Calculated properties

[HSE06] Nb2Ru4Mo3 (P-3m1): calculated band gap Eg = 0.0 eV
[HSE12s+SOC] AgIr7 (P4/mmm), -1.5% biaxial strain in the (110) plane: calculated band gap Eg = 0.0 eV